Calculated properties

We ran DFT (PBE) on Cu₃N in #221 (remark: doubtful: the gap is so narrow that the bands may be crossed or inverted) and found that its calculated VBM–CBM gap is 0.11 eV. Experiment gives it a band gap of 1.75 eV.

We ran DFT (PBEsol) on HfZrTiGeO8 in I-4 (+1.5% uniaxial strain along [001]) and found that its calculated VBM–CBM gap is 3.20 eV.

When CaSO4 in F-43m is calculated with HSE06@PBE, the calculated VBM–CBM gap is 6.68 eV.

When Cd2SeTe in P-6m2 is calculated with DFT (r2SCAN), the calculated VBM–CBM gap is 0.00 eV.